amorphous In-Zn oxide (In:Zn = 1:2), Zn atom (bonded to 4 O; 3.94 Å from the defect) at an O vacancy with one H 2.4 Å away (charge -1; as H on metal; the missing O was bonded to 2 In and 2 Zn; the metals nearest to the vacant site are In at 1.8 Å, Zn at 2.2 Å, In at 2.4 Å, Zn at 2.4 Å and Zn at 3.5 Å) by HSE06 on r²SCAN geometries (remark: such values missed their lab check; a learned potential made the glass; it may ionize in a larger cell; metals trap two of the electrons, and in HSE06 such forms are almost never as stable as charge +1) -> ⁶⁷Zn quadrupolar coupling constant C_Q -11.8 MHz
a-InGaZnO (In:Ga:Zn = 2:1:3), Zn atom (bonded to 4 O; to 5 O without the defect; 3.06 Å from the defect) at an O vacancy (charge 0; the missing O was bonded to 2 In and 2 Zn; nearest metals In at 1.3 Å, Zn at 2.1 Å, In at 2.4 Å, Zn at 3.1 Å and Zn at 3.1 Å) by LAK on r²SCAN geometries (remark: such values missed their lab check; a learned potential made the glass) -> ⁶⁷Zn quadrupolar coupling constant C_Q -15.8 MHz
amorphous gallium zinc oxide with an atomic Ga:Zn ratio of 1:5, Zn atom (bonded to 4 O; to 5 O without the defect; 3.22 Å from the defect) at an O vacancy holding two H (charge 0; as two H on metals; the missing O was bonded to 4 Zn; nearest metals Zn at 1.6 Å, Zn at 2.1 Å, Zn at 2.1 Å, Zn at 2.7 Å and Zn at 3.5 Å) by HSE06 on r²SCAN geometries (remark: such values missed their lab check; a learned potential made the glass; includes a lasting rearrangement of the glass) -> ⁶⁷Zn quadrupolar coupling constant C_Q -33.1 MHz
amorphous indium zinc oxide with an atomic In:Zn ratio of 1:5, Zn atom (bonded to 4 O; 3.29 Å from the defect) at an O vacancy (charge +2; the missing O was bonded to 4 Zn; nearest metals Zn at 1.7 Å, Zn at 2.4 Å, Zn at 2.7 Å, Zn at 2.9 Å and In at 3.1 Å) by r²SCAN (remark: such values missed their lab check; a learned potential made the glass; includes a lasting rearrangement of the glass) -> ⁶⁷Zn quadrupolar coupling constant C_Q 20.4 MHz, quadrupolar asymmetry parameter η_Q 0.35
amorphous gallium zinc oxide with an atomic Ga:Zn ratio of 1:2, Zn atom (bonded to 4 O; 3.81 Å from the defect) at an O vacancy (charge 0; the missing O was bonded to 1 Ga and 3 Zn; nearest metals Zn at 1.4 Å, Ga at 1.7 Å, Zn at 1.9 Å, Zn at 2.4 Å and Zn at 3.4 Å) by HSE06 on r²SCAN geometries (remark: such values missed their lab check; a learned potential made the glass) -> ⁶⁷Zn quadrupolar coupling constant C_Q -11.8 MHz
a-InGaZnO (In:Ga:Zn = 1:3:6), Zn atom (bonded to 3 O; to 4 O without the defect; 2.23 Å from the defect) at an O vacancy (charge +2; the missing O was bonded to 1 Ga and 3 Zn; nearest metals Zn at 2.2 Å, Ga at 2.3 Å, Zn at 2.5 Å, Zn at 2.6 Å and Ga at 3.1 Å) by r²SCAN (remark: such values missed their lab check; a learned potential made the glass; includes a lasting rearrangement of the glass) -> ⁶⁷Zn quadrupolar coupling constant C_Q 48.7 MHz, quadrupolar asymmetry parameter η_Q 0.56